## iron digermanide (FeGe2) (I4/mcm), +1.5% uniaxial strain along [001]
DFT-PBEsol results
volume per atom: 13.8 A^3/atom